Simulation summary

Formula & Case & Functional & Remark & Result \\
\hline
free-standing ZrO$_2$ slab (parent phase: tetragonal P42/nmc, orientation: (101), cation layers: 5) & indexed on a 3.6 × 3.6 × 5.2 Å cell, at -1.5% biaxial strain, bare & r2SCAN+rVV10 & not checked against measurements & average metal–oxygen bond distance for surface O bonded to 3 cations 2.21 angstrom; mean Bader charge q$_B$ of μ_3-O at the surface -1.34 e; average metal–oxygen bond distance for surface O bonded to 4 cations 2.20 angstrom; mean Bader charge q$_B$ of μ_4-O at the surface -1.34 e \\
unsupported 8-cation-layer (101) slab cleaved from ferroelectric o-HfO$_2$ (Pca21) & polar axis c, with 4 H2O taken up on each face and 1 × (H⁺ taken off on the positive face and H⁺ added on the negative face) per 36 Å² cell & r2SCAN+rVV10 & not checked against measurements & average M–O_3c bond length on the positive polar face 2.09 angstrom; ⟨q$_{Bader}$⟩ of O_3c at the positive polar surface -1.32 e; ⟨d(M–OH)⟩ for OH bound to 1 cation on the P+ face 2.03 angstrom; Bader charge averaged over OH species bonded to 1 cation at the surface with positive bound charge -0.68 e; avg. OH–cation bond length (CN 2, positive polar face) 2.16 angstrom; average QTAIM charge of OH with 2 cation neighbors at the surface with positive polarization charge -0.68 e \\